First-principles data

monoclinic AlP₂O₆F in C2/c by r²SCAN shifted to the HSE06 gap -> refractive index at 589 nm for light polarized along c 1.52, refractive index at 589 nm for light polarized along b 1.53, refractive index at 589 nm normal to the bc plane 1.55
cubic ZnRhRuNb in F-43m by r2SCAN -> shear elastic modulus 100 GPa, Young modulus 263 GPa, Poisson's coefficient ν 0.31, mass density 10.4 g/cc, bulk modulus B 235 GPa, universal anisotropy index A^U 0.15